DFT results

Calculations on MoCoSi (molybdenum cobalt silicide) [Pnma, #62] with r2SCAN yield an elastic constant (C11) of 399 GPa, an elastic constant (C12) of 207 GPa, an elastic constant (C13) of 139 GPa, an elastic constant (C22) of 323 GPa, an elastic constant (C23) of 208 GPa and an elastic constant (C33) of 422 GPa.
With r2SCAN, we obtain for Sr2YPtO6 (strontium yttrium platinum oxide) [P21/c, #14] a mean Bader charge (Sr) of 1.62 e, a mean Bader charge (Y) of 2.18 e, a mean Bader charge (Pt) of 1.83 e and a mean Bader charge (O) of -1.21 e.
Calculations on La3Se5 (lanthanum selenide) [P63/mcm, #193] with r2SCAN+rVV10 yield an interband ε2 (0.5 eV) of 0.00, an interband ε2 (0.75 eV) of 0.00, an interband ε2 (1 eV) of 0.01, an interband ε2 (1.25 eV) of 0.16, an interband ε2 (1.5 eV) of 0.25 and an interband ε2 (2 eV) of 0.68.
Calculations on RbHg2Cl5 (rubidium mercury chloride) [P21/m, #11] with r2SCAN+rVV10 yield a nearest neighbours (Hg–Cl) of 2.32 Å and a nearest neighbours (Rb–Cl) of 3.37 Å.